First-principles data

CCO* → CO* + C* on Ir(111) / optB88-vdW//rev-vdW-DF2 (remark: not checked against measurements) / ΔE of reaction with adsorbates at infinite separation -0.74 eV
clean Ru(0001) surface, reaction C6H9* + H2 → hexyne + H* at a full inhibitor layer of 3-hexyne (bound by hexyne → C6H9* + ½ H2; 3.2 per nm²), 1.57 nm² cell / rev-vdW-DF2//r2SCAN+rVV10 (remark: r2SCAN+rVV10 missed its lab check on layers' densities and losses) / energy of the adsorbed products relative to the separated reactants -0.87 eV / E(separated products) − E(separated reactants) 1.53 eV / by-product desorption energy 2.40 eV
amorphous SiO2 with 4.1 OH/nm², reaction O-[C5H13O2Si]* + Ru(EtCp)(dmpd) → O-Ru(EtCp)* + [C5H13O2Si]dmpd (Ru(EtCp)(dmpd) = (2,4-dimethylpentadienyl)(ethylcyclopentadienyl)ruthenium) at a full inhibitor layer of trimethoxy(propyl)silane (bound by Si(nPr)(OMe)3 + H* → SiC5H13O2* + CH4O; 2.8 per nm²), less one molecule per cell,, 1.45 nm² cell / HSE06-D3(BJ)//r2SCAN+rVV10 (remark: not checked against measurements; one patch of a glass that a learned potential made; the slab has a lower form) / energy of the adsorbed products relative to the separated reactants 2.17 eV
W(110) clean surface, reaction MoF6 → MoF5* + F* (dissociative adsorption), 1.13 nm² cell / r2SCAN+rVV10 (remark: not checked against measurements) / E_rxn at the most stable site found (product vs. separated reactants) -5.34 eV
silicon (amorphous, hydrogenated, 10 at.% H, cell formula H12Si108), reaction Si-Si + H2 → Si-H + H-Si of one molecule with one Si-Si bond, at one 2.34 Å bond picked for a low transition state, with the attacked Si bonded to 4 Si, and the leaving Si to 4 Si at angles of 93°, 104° and 139° to the bond / r2SCAN on r2SCAN+rVV10 geometries (remark: the same calculation in r2SCAN+rVV10 missed its lab check on reaction energies; a learned potential made the glass; some cells of the glass have a lower form) / net reaction energy E_rxn (reference: molecule in vacuum and empty glass matrix, negative values favorable) 0.26 eV
MoOCl4 + Zn → MoOCl3 + ZnCl reaction with all species adsorbed on Mo(110) / RPBE//rev-vdW-DF2 (remark: this method puts whole depositions too far uphill) / ΔE of reaction with adsorbates at infinite separation -0.37 eV
Si(100)-(2×1), with one Cl on each dimer atom, etch step (*Ge)SiCl3 → *GeCl + SiCl2(g) (SiCl2 leaving; once the site has reacted with 2 Cl2; Ge in place of two of the site's Si neighbours), 1.18 nm² cell / HSE06-D3(BJ)//r2SCAN+rVV10 (remark: not checked against measurements; includes the strain of a crowded layer) / energy change of the surface reaction up to the adsorbed products, without desorption 1.03 eV
reaction SiN(CH3)2* + H* → HN(CH3)2* + Si* on Mo/Si-terminated tetragonal MoSi2(110) / optB88-vdW//rev-vdW-DF2 (remark: not checked against measurements) / ΔE of reaction with adsorbates at infinite separation -0.29 eV
surface step AlH2(N(CH3)2)* → AlH(N(CH3)2)* + H* on the Al/Co-terminated CoAl(110) surface / r2SCAN+rVV10//rev-vdW-DF2 (remark: this method puts whole depositions too far uphill; the slab's lower magnetic state isn't used) / ΔE of reaction with adsorbates at infinite separation -0.15 eV
OCHNCH(O)CO(ads) → OCHNCHCO(ads) + O(ads) on the Cu(111) surface / rev-vdW-DF2 (remark: not checked against measurements) / ΔE of reaction with adsorbates at infinite separation 0.34 eV
CCHCHCHC* → CHCHCHC* + C* on Rh(111) / rev-vdW-DF2 (remark: not checked against measurements) / ΔE of reaction with adsorbates at infinite separation 0.58 eV
amorphous MoO3 with 4.1 OH per nm² (a model of molybdenum's native oxide), reaction MoCl5 → MoCl4* + Cl* at a full inhibitor layer of ethanol (bound by EtOH + OH* → C2H5O* + H2O; 3.4 per nm²), less one molecule per cell,, 1.46 nm² cell / r2SCAN+rVV10 (remark: not checked against measurements; one patch of a glass that a learned potential made) / energy of the adsorbed products relative to the separated reactants -1.67 eV
bare (100) face of TiN, reaction MeSH → SMe* + H* (by S-H scission, with the H going to the surface's N; MeSH = methanethiol), 1.16 nm² cell / optB88-vdW//r2SCAN+rVV10 (remark: not checked against measurements) / energy of the adsorbed products relative to the separated reactants -0.66 eV
I atom transfer from adsorbed SiClI3 to the Si-terminated NbSi2(10-12) surface, leaving SiClI2* / r2SCAN+rVV10//rev-vdW-DF2 (remark: not checked against measurements) / ΔE of reaction with adsorbates at infinite separation -1.66 eV
SiBCN (amorphous, 8 at% H, model formula Si28B24N54C8H10), reaction Si-C + HF → Si-F + H-C of one molecule with one Si-C bond, at one 1.82 Å bond picked for a low transition state, with the attacked Si bonded to 3 N and 1 C, and the leaving C to 1 B and 2 Si at angles of 106° and 133° to the bond / rev-vdW-DF2 on r2SCAN+rVV10 geometries (remark: the same calculation in r2SCAN+rVV10 missed its lab check on reaction energies; the glass is a bond-switching model; other bonds change too; this glass's gap and easiest reactions may be those of defects; the attacked bond doesn't fully break; counted from a lower form of the glass) / net reaction energy E_rxn (reference: molecule in vacuum and empty glass matrix, negative values favorable) -1.40 eV
carbon-doped oxide (SiCOH) with one CH3 per Si (amorphous Si22C22O33H66 model), reaction Si-CH3 + HCl → Si-Cl + CH4 of one molecule with one Si-CH3 bond, at one 1.84 Å bond picked as typical, with the attacked Si bonded to 3 O and 1 C, and the leaving C to 3 H and 1 Si at angles of 111°, 111° and 111° to the bond / r2SCAN+rVV10 (remark: this method missed its lab check on reaction energies; the glass is a bond-switching model) / reaction energy E_rxn (w.r.t. the isolated molecule and bare glass, by-product outgassed, negative if downhill) -1.10 eV